Calculations on interstitial H near the Ge(001)/Al₂O₃ interface (3.9 Å into Ge from interface 1, upper Ge(001)/Al₂O₃ interface, 2 Ge bonds at q = +1, 1 Ge bonds at q = -1) with TASK (remark: one site in one model; shallow levels aren't counted) yield a stable charge with the Fermi level at the VBM of Ge of 1 e and a stable charge with the Fermi level at the CBM of Ge of -1 e.
Calculations on interstitial H near the Ge(111)/GeO₂ interface (distance to interface 1 = 1.5 Å, in a-GeO₂, CN(O) = 1 at q = +1, CN(O) = 1 at q = -1) with HISS (remark: one site in one model; shallow levels aren't counted; the H stays a proton, with its electrons on the stack's own atoms) yield a stable charge with the Fermi level at the VBM of Ge of 1 e and a stable charge with the Fermi level at the CBM of Ge of -1 e.